DFT results

Ta2Mo2AgCu3 (space group P4mm) was studied in PET-OMat-S (machine-learned potential) (remark: without LO-TO splitting), where its highest optical phonon frequency at Γ equals 227 cm⁻¹.

Within SevenNet-0 (machine-learned potential), Cl6 Cs1 In1 Zn1 (space group P312) is found to have a lowest optical phonon frequency at Γ (imaginary shown as negative) of 44.79 cm⁻¹.